Computed values

We ran r2SCAN ΔSCF on an O atom (neighbours In at 2.04 Å (which has 5 O), In at 2.12 Å (5 O), In at 2.27 Å (6 O), Zn at 2.35 Å (5 O); 2.58 Å from the defect) at an O vacancy (charge +2; the missing O was bonded to 3 In and 1 Zn; nearest metals Zn at 2.1 Å, In at 2.4 Å, In at 2.5 Å, In at 2.6 Å and In at 3.1 Å) in amorphous In-Zn oxide (In:Zn = 5:1) (remark: not checked against measurements; a learned potential made the glass; without the cell's charged background, about 0.2 eV higher per unit of positive charge) and found that its ΔE_B(O 1s) with respect to the pristine-film O average is 0.08 eV.

When the reaction N-AlMeCl* + N2H4 → N-AlCl(NHNH2)* + CH4 (co-reactant's ligand exchange; following N-H* + AlMe2Cl → N-AlMeCl* + CH4; the grafted Al is bonded to one N and two NH2 of the surface) on β-Si3N4(0001) surface with 6.0 NH2/nm² and 6.0 NH/nm² (in-plane supercell area of 1.50 nm²) is calculated with r2SCAN+rVV10, the TS bond length of the new H-C bond is 1.43 angstrom, the TS bond length of the new Al-N bond is 1.99 angstrom, the TS bond length of the scissile N-H bond is 1.29 angstrom, the TS bond length of the scissile Al-C bond is 2.44 angstrom and the saddle-point imaginary-mode frequency (lower bound) is 1221 cm^-1.

When an O atom (bonded to 1 Ga and 3 Zn; 2.83 Å from the defect) at an O vacancy (charge +2; the missing O was bonded to 2 Ga and 1 Zn; nearest metals Zn at 2.3 Å, Ga at 2.9 Å, Ga at 2.9 Å, Zn at 3.0 Å and Zn at 3.2 Å) in amorphous Ga-Zn-O with Ga:Zn = 1:5 is calculated with r2SCAN meta-GGA (remark: such values missed their lab check; a learned potential made the glass; includes a lasting rearrangement of the glass), the ¹⁷O quadrupolar coupling constant C_Q is 3.82 MHz and the EFG tensor asymmetry is 0.50.

We ran HSE06 hybrid DFT on a titanium-for-lanthanum substitution (Ti_La) in rhombohedral perovskite lanthanum aluminate (each chemical potential set to the energy per atom of the pure element) (remark: a hybrid suits this metal reservoir poorly; not checked against measurements) and found that its ΔH_f (E_F = E_VBM + E_g/2) is 3.54 eV, its energetically most favorable charge state, Fermi level halfway between VBM and CBM is 0.00 e, its formation energy E_f of the defect with charge +1 for a Fermi level at the top of the valence band is 1.06 eV, its formation energy E_f of the defect with charge 0 for a Fermi level at the top of the valence band is 3.54 eV and its formation energy E_f of the defect with charge -1 for a Fermi level at the top of the valence band is 7.52 eV.

When the surface reaction SiH4* → SiH3* + H* on nickel-terminated δ-Ni2Si(100) (axes b < a < c) precovered with 13.4 silicon atoms/nm² (in-plane cell area 1.05 nm²) is calculated with rev-vdW-DF2 (remark: this method missed its lab check on clean surfaces' barriers; the surface itself rearranges; it binds differently on the clean surface), the transition-state destabilization relative to the clean surface, both energies referenced to the gas (positive = less stable) is 1.90 eV.

We ran HSE06 hybrid DFT on substitutional As_Si near the interface of Si4O5N2 with an Si(001) substrate (at a depth of 1.6 Å in amorphous Si4O5N2 from interface 2, with 1 N and 3 O nearest neighbors) (remark: one site in one model; includes a wider rearrangement of the stack; not converged with the cell's size; this method missed its lab check) and found that its E_t − E_v (+1/0), Si is 0.63 eV, its E_C − E_t (+1/0, Si) is 0.50 eV, its +1/0 CTL referenced to the VBM of amorphous Si4O5N2 is 2.89 eV and its trap depth below the conduction band of amorphous Si4O5N2, +1/0 transition is 3.11 eV.

We ran ωB97X-D3(BJ) on the transition state of the gas-phase protolysis TaH2Cp2I + HI → TaHCp2I2 + H2 (on the singlet potential energy surface) and found that its imaginary frequency magnitude is 251 cm^-1 and its Hirshfeld partial charge summed over the first reactant's atoms is 0.64 e.

When an O atom (bonded to 1 Ga at 1.92 Å, 2 Zn at 2.09 to 2.12 Å and 1 In at 2.17 Å; 2.8 Å from the defect's centre; 4.4 Å into the amorphous InGaZnO4 from the interface) at an O vacancy (charge 0; 2.2 Å into the amorphous InGaZnO4 from the interface) in a stack of amorphous SiO2 on amorphous InGaZnO4 is calculated with HSE06 ΔSCF (remark: atoms' shifts narrowly missed their lab check; one small model of the interface), the ΔE_B(O 1s) referenced to the average line position inside the a-InGaZnO4 layer without the defect is 0.30 eV.

We ran r2SCAN meta-GGA on an In atom (bonded to 4 O and 1 H; to 5 O without the defect; 2.16 Å from the defect) at an O vacancy holding one H (charge -1; as H on metal; the missing O was bonded to 3 In; nearest metals In at 1.9 Å, In at 2.2 Å, In at 2.2 Å, Zn at 3.5 Å and Zn at 3.5 Å) in amorphous In-Ga-Zn oxide (In:Ga:Zn = 3:1:2) (remark: not checked against measurements; a learned potential made the glass; it may ionize in a larger cell; metals trap two of the electrons, and in HSE06 such forms are almost never as stable as charge +1; includes a lasting rearrangement of the glass; without the cell's charged background, about 0.2 eV higher per unit of positive charge; with the core hole its sign may differ) and found that its initial-state ΔBE(In 1s) vs. the In mean in the defect-free film is 0.70 eV and its initial-state In 1s core-level shift (CLS) from the same atom's binding energy in the pristine structure is 0.53 eV.

We ran HSE06 on r2SCAN geometries on a single interstitial W atom in a-SiO2 (total charge +1, E_F halfway between the band edges, sample mean over cells with the metal at each cell's lowest-energy site) (remark: not checked against measurements; a learned potential made the glass) and found that its solution energy relative to a free W atom is -2.20 eV.

We ran rev-vdW-DF2 on the band of the Zn-O stretch of OH bonded to Hf and Zn (mixed with the Zn-O stretch of O bonded to Hf and Zn; one mode per cell) at the reacting site after the step O-H* + HfCl4 → O-HfCl3* + HCl on hydroxylated (0001) surface of wurtzite ZnO with 5.6 bridging OH groups per nm² (in-plane cell area of 1.1 nm²) (remark: such values missed their lab check in r2SCAN+rVV10; the slab has an unscreened polarization field; the product may have lower forms) and found that its vibrational frequency in the harmonic approximation is 425 cm^-1.

When an O atom (bonded to 3 In; 3.66 Å from the defect) at an O vacancy with one H 2.7 Å away (charge -1; as H on metal; the missing O was bonded to 1 In, 1 Ga and 1 Zn; the metals nearest to the vacant site are Zn at 1.8 Å, In at 1.8 Å, In at 2.8 Å, In at 2.9 Å and Ga at 3.1 Å) in amorphous phase of In-Ga-Zn-O with 4:2:3 cation stoichiometry is calculated with LAK on r2SCAN geometries (remark: such values missed their lab check; a learned potential made the glass; metals trap two of the electrons, and in HSE06 such forms are almost never as stable as charge +1; the sign means little, as η is near 1), the ¹⁷O quadrupolar coupling constant C_Q is -3.85 MHz.